{"formula": "GaHf6Sb2", "sg": "P-62m, #189", "xc": "DFT-PBEsol", "total magnetic moment per atom [μ_B/atom]": 0.00}
{"formula": "Fe5Si", "sg": "P-3m1", "case": "element: Fe", "xc": "DFT-r2SCAN", "maximum isomer shift difference Δδ between ⁵⁷Fe sites [mm/s]": 0.09, "QS of ⁵⁷Fe [mm/s]": 0.82}
{"formula": "Cu4Ba3Sb4", "sg": "C2/m, #12", "xc": "DFT-r2SCAN", "mass per unit volume [g/cc]": 6.50, "E_hull (compound itself excluded from the hull) [meV atom⁻¹]": 26, "cohesive energy Ec [eV/atom]": 3.58, "density of states at the Fermi level [per eV per atom]": 0.16}
{"formula": "AgSb4Se7", "sg": "P-3m1, #164", "xc": "r²SCAN+rVV10", "bulk modulus B [GPa]": 39}
{"formula": "VGe2 (vanadium digermanide)", "sg": "P6222, #180", "case": "isolated Ga solute atom", "xc": "DFT-r2SCAN", "solution enthalpy ΔH_sol of gallium [eV]": -0.22, "solution enthalpy ΔH_sol of Ga at the solid solubility limit [eV]": -0.06, "misfit volume of Ga [Å³]": -0.4, "change in heat of solution ΔH_sol on going from the elemental reference to saturation [eV]": 0.16}
{"formula": "Cd2BaO3", "sg": "Pmmn, #59", "xc": "HSE06 with spin-orbit coupling where it matters, over all directions", "electron effective mass [m_e]": 0.30}
{"formula": "Au15Ag20Cr", "sg": "Pmm2, #25", "xc": "DFT-r2SCAN", "mass per unit volume [g/cc]": 13.74, "E_hull (compound itself excluded from the hull) [meV atom⁻¹]": 26, "cohesive energy Ec [eV/atom]": 3.17, "density of states at the Fermi level [per eV per atom]": 0.23}
{"formula": "Ir5Mg3Si2", "sg": "P4/mbm, #127", "xc": "DFT-r2SCAN", "V/N [Å^3/atom]": 14.9}
{"formula": "InPt2Tb", "sg": "P63/mmc, #194", "case": "(11-20)-oriented surface", "xc": "DFT-r2SCAN", "remark": "on (11−20), with the saddle 0.58 eV below the gas", "r2SCAN E_act for surface dissociation of H2O (gas-phase initial state) [eV]": 0.00}
{"formula": "Al2Nb3", "sg": "P4/mbm, #127", "xc": "RPBE", "RPBE-calculated oxygen adsorption energy ΔE_O* [eV]": -2.446}
{"formula": "Sn2InNi2Co2Sc", "sg": "P-4m2, #115", "xc": "DFT-r2SCAN", "bulk modulus B [GPa]": 123}
{"formula": "TiK2TeO6", "sg": "P-31c, #163", "xc": "r²SCAN+rVV10", "calculated band-gap energy [eV]": 2.79}
{"formula": "Nb7Ru6B8", "sg": "P6/m", "case": "(41-50) surface", "xc": "DFT-r2SCAN", "surface energy σ [J/m^2]": 3.35}
{"formula": "GaInO3 II", "xc": "DFT-r2SCAN", "mass per unit volume [g/cc]": 6.69, "E_hull (compound itself excluded from the hull) [meV atom⁻¹]": -2, "cohesive energy Ec [eV/atom]": 4.69}
{"formula": "ilmenite-type magnesium metagermanate", "xc": "G₀W₀@r²SCAN, before the exciton", "calculated G0W0 band gap without excitonic effects [eV]": 7.08}
{"formula": "ordered Hf0.25Ti0.75O2", "sg": "P-1, #2", "case": "(0 1 0)-oriented surface", "xc": "DFT-r2SCAN", "surface energy σ [J/m^2]": 0.95}